Calculated properties

PET-OMat-S+D3(BJ) (machine-learned potential) gives anti-K2NiF4-type As₂Ba₄O a V/N of 33.0 Å^3/atom.
GGA-PBE predicts that ordered Ga₀.₅Al₀.₅P (R3m) (+3% isotropic strain within the (11-20) plane) has a lattice constant a of 3.968 Å, a lattice parameter c of 78.55 Å, a ρ_calc of 3.020 g/cm³, an average nearest-neighbor distance of 2.402 Å, a shortest center-to-vertex distance in the P coordination polyhedron of 2.400 Å and a distance from P to its farthest first-shell neighbor of 2.447 Å.
MACE-MPA-0 (machine-learned potential) gives Ca₂HfO₆Zr (R3m) (remark: without LO-TO splitting) a highest-frequency Γ mode without LO–TO splitting of 816 cm^-1.
GGA-PBEsol gives AlLaO₃ (I4/mcm) a hole effective mass mh* harmonically averaged over directions of 1.363 m_e.
r²SCAN predicts that ordered In₀.₂₅Ga₀.₇₅Sb (Pm) (-4.5% [001] uniaxial strain) has a computed band gap Eg of 0.00 eV. In experiments on unstrained In0.25Ga0.75Sb (alloy, F-43m), the band gap is 0.5 eV (polycrystal, 300 K, electrical and optical).
MACE-MPA-0 (machine-learned potential) predicts that CuTh₂ (I4/mcm) has a lowest zone-center optical phonon frequency (negative if imaginary) of 40.86 cm^-1.
GGA-PBEsol gives CuMn₂NiSb₂ (R3m) a ΔEf of -0.01 eV per atom.
LDA predicts that ordered InP₀.₅As₀.₅ (Cm) (+2% [100] uniaxial strain) has a V/N of 26.5 Å^3/atom.